Hg₃SnSe₃Te (Amm2, #38)
functional: DFT (PBEsol)
D(E) averaged from about 0.2 eV below to about 0.2 eV above EF: 0.290 states/eV per atom
GH: 23.52 GPa
VRH Young's modulus: 62.95 GPa
ν_VRH: 0.338
polycrystalline longitudinal elastic wave velocity vl: 3.242 km/s
transverse sound velocity vt of the polycrystalline aggregate: 1.604 km/s

MoCoFe₂ (P4/mmm, #123)
functional: DFT (PBEsol)
D(E) averaged from about 0.2 eV below to about 0.2 eV above EF: 1.022 states/eV per atom
average electron speed at the Fermi level: 2.941 10⁵ m/s
spin polarisation near the Fermi level: -29.20 %
largest single-site spin moment (m_max): 0.644 μB

ordered Hf₀.₅Zr₀.₅N (R-3m, #166)
functional: DFT (PBEsol)
D(E) averaged from about 0.2 eV below to about 0.2 eV above EF: 0.311 states/eV per atom
average electron speed at the Fermi level: 8.752 10⁵ m/s
structural energy difference relative to the P-6m2 form: -47.88 meV/atom

V₂Fe₃Al (P4/mmm, #123)
functional: DFT (PBEsol)
D(E) averaged from about 0.2 eV below to about 0.2 eV above EF: 0.851 states/eV per atom
spin polarisation near the Fermi level: 51.23 %
largest single-site spin moment (m_max): 0.835 μB
magneto-crystalline anisotropy energy per atom (positive values indicate an easy axis): -0.003 meV/atom
uniaxial magnetocrystalline anisotropy constant Ku (positive for easy axis): -0.037 MJ/m³
mL (most magnetic element): 0.003 μB

Ru₃NiAl₄ (Cmmm, #65), uniaxially strained by -0.8% along [001]
functional: mBEEF
D(E) averaged from about 0.2 eV below to about 0.2 eV above EF: 0.459 states/eV per atom

YPo (Fm-3m, #225)
functional: OFR2
D(E) averaged from about 0.2 eV below to about 0.2 eV above EF: 0.650 states/eV per atom
average electron speed at the Fermi level: 7.125 10⁵ m/s

CaCoNi2Ga4 (R-3m)
functional: DFT (PBEsol)
D(E) averaged from about 0.2 eV below to about 0.2 eV above EF: 0.546 states/eV per atom

CdAg₃ (P6₃/mmc, #194), biaxial ε∥ = -1.5%, (0001) plane
functional: vdW-DF
D(E) averaged from about 0.2 eV below to about 0.2 eV above EF: 0.235 states/eV per atom